First-principles data

Calculations on monoclinic MgRh₂Cu (space group C2/m) with DFT (r2SCAN) yield a mean atomic volume of 13.8 Å3/atom.
With r2SCAN+U, we obtain for monoclinic CoP₄O₁₂ (space group C2/c) a Co 3d PDOS per atom integrated over occupied states of 6.7, a centroid of the occupied Co 3d PDOS (E_VBM = 0) of -4.56 eV, a P 3p PDOS per atom integrated over occupied states of 1.1, a centroid of the occupied P 3p PDOS (E_VBM = 0) of -5.75 eV, an O 2p PDOS per atom integrated over occupied states of 4.9 and a centroid of the occupied O 2p PDOS (E_VBM = 0) of -2.94 eV.
Calculations on monoclinic Rb₂BiScTe₄ (space group P2/m) with r2SCAN+rVV10 yield a Rb 4p PDOS per atom integrated over occupied states of 6.0, a centroid of the occupied Rb 4p PDOS (E_VBM = 0) of -11.18 eV, a Bi 6s PDOS per atom integrated over occupied states of 2.0, a centroid of the occupied Bi 6s PDOS (E_VBM = 0) of -10.27 eV, a Bi 6p PDOS per atom integrated over occupied states of 2.5 and a Sc 3d PDOS per atom integrated over occupied states of 1.6.
With r2SCAN shifted to the HSE06 gap, we obtain for monoclinic K₂RuCl₄F₂ (space group C2/m) an index of refraction at 589 nm along a principal axis tilted 50° from a of 1.75, a refractive index at 589 nm at 39° to the c axis of 1.93 and a refractive index n along [010] at λ = 589 nm of 1.94.
With DFT (r2SCAN), we obtain for cubic ErAuPb (space group F4̄3m) (remark: metallic, and in good metals electrons carry most of the heat) a bulk-to-shear modulus ratio of 2.08, a speed of longitudinal sound waves of 3.33 km/s, a transverse sound velocity of 1.81 km/s, an average elastic wave velocity v_m of 2.02 km/s, a Debye temperature (Θ_D) of 204 K and a minimum phonon thermal conductivity of 0.45 W m⁻¹ K⁻¹.
With DFT (r2SCAN), we obtain for cubic KEuMnH₆ (space group F4̄3m) an average QTAIM atomic volume of K of 17.7 Å^3, an average QTAIM atomic volume of Eu of 20.9 Å^3, an average QTAIM atomic volume of Mn of 10.8 Å^3 and an average QTAIM atomic volume of H of 9.8 Å^3.
Calculations on Ag2SiTe3 (space group P21/c) with r2SCAN+rVV10 yield a density-of-states mass of conduction electrons of 1.5 m_e, an effective DOS N_c (T = 300 K) of 4.5e+19 cm⁻³, an energy difference between the first and second conduction bands of 0.18 eV, a hole mass of 0.71 m_e, a m_h* (DOS) of 1.3 m_e and an effective density of states for holes at T = 300 K of 3.9e+19 cm⁻³.
With DFT (r2SCAN), we obtain for monoclinic Ca₄RhGa (space group C2/c) a nearest-neighbour Ca–Rh distance of 2.94 angstrom and a nearest-neighbour Ca–Ga distance of 3.18 angstrom.
With DFT (r2SCAN), we obtain for rhombohedral Tm₆SeO₁₂ (space group R3̄) (remark: 4f levels left out) a calculated smallest direct band-gap energy E_g,dir of 2.83 eV.
Calculations on tetragonal CrRhIr (space group I4mm) with DFT (r2SCAN) yield an EFG V_zz (Cr) of -1.73 ×10²¹ V/m², an electric field gradient asymmetry η at the chromium nucleus of 0.04, a Cr quadrupolar coupling magnitude of 6.27 MHz, a highest NQR transition frequency for Cr of 3.14 MHz, an EFG V_zz (Rh) of -0.92 ×10²¹ V/m² and an electric field gradient asymmetry η at the rhodium nucleus of 0.68.
With r2SCAN+U, we obtain for monoclinic Ag₃Cd₂PuO₆ (space group C2/m) an average partial charge on silver by Bader partitioning of 0.53 e, an average partial charge on cadmium by Bader partitioning of 1.33 e, an average partial charge on plutonium by Bader partitioning of 2.60 e and an average partial charge on oxygen by Bader partitioning of -1.14 e.
Calculations on orthorhombic BaSr₂Pt (space group Cmcm) with r2SCAN+rVV10 yield an EFG V_zz (Ba) of 5.38 ×10²¹ V/m², an electric field gradient asymmetry η at the barium nucleus of 0.68, a Ba quadrupolar coupling magnitude of 30.7 MHz, a highest NQR transition frequency for Ba of 16.5 MHz, an EFG V_zz (Sr) of 2.40 ×10²¹ V/m² and an electric field gradient asymmetry η at the strontium nucleus of 0.31.
With r2SCAN+rVV10, we obtain for orthorhombic C₉H₁₁ClCu₂O₁₀ (space group Cmcm) a ΔE_hull of 138 meV per atom, a cohesive energy E_c of 4.75 eV/atom and a D_calc of 1.97 g/cm^3.
Calculations on Ra2LaWO6 (space group R-3m) with r2SCAN+U yield a ΔE_f of -3.00 eV/atom.
With DFT (r2SCAN), we obtain for Tb2Os3Si5 (space group P4/mnc) a terbium 5d density of states at the Fermi energy per eV per terbium atom of 0.30, an osmium 5d density of states at the Fermi energy per eV per osmium atom of 0.37 and a silicon 3p density of states at the Fermi energy per eV per silicon atom of 0.13.
With r2SCAN+U, we obtain for monoclinic Rb₂CeMnO₄ (space group P2/m) a mean atomic volume of 16.6 Å3/atom.